r2SCAN predicts that cubic Laves phase Ir$_{2}$Sr has a maximum atomic magnetic moment μ$_{max}$ of 0.27 μ_B, a μ$_{0M}$ of 0.10 T, a Fermi-level spin polarization magnitude of 1 % and a lowest energy among non-FM spin configurations, referenced to FM of 6 meV per magnetic atom.
vdW-DF-cx predicts that TlF [Pbcm] has a net magnetization of 0.0 μB per atom.
r2SCAN predicts that KB4CN3 [Cmcm] has a ρ of 1.86 g/cc, a ΔE vs. competing phases of 10 meV/atom and a cohesive energy E$_{c}$ of 6.30 eV atom⁻¹.
HSE06 with PBE spin-orbit shift and PBE potential alignment predicts that the cation-first ZnTe/GaInAsSb interface with GaInAsSb under +0.25% strain (remark: positive if it keeps its carrier in the second material) has a VBO of 0.795 eV and a CBO of 1.14 eV.
r2SCAN gives Sn$_{2}$Pt$_{5}$Pd (103) [No. 107] (another cut) a γ$_{surf}$ of 1.4 J/m2.
HSE06 defect energies with mass action gives 10^20.64 cm⁻³ Ta-doped WSe$_{2}$ from growth at 900 °C and anion share 0.6 (remark: an upper limit) a base-10 logarithm of the compensating charge per cubic centimeter of 12.
VASP (PBEsol) gives BAs:Be (15% BP, [Be] = 10^18.82 cm⁻³, growth temperature 900 °C, anion share 0.5) (remark: in holes, at the solubility limit) a log₁₀(doping limit/cm⁻³) of 19.77.
PBE gives AlBaSi [No. 129] a ρ of 3.55 g/cc, a cohesive energy E$_{c}$ of 3.63 eV atom⁻¹ and a DOS at the Fermi level of 0.64 per eV per atom.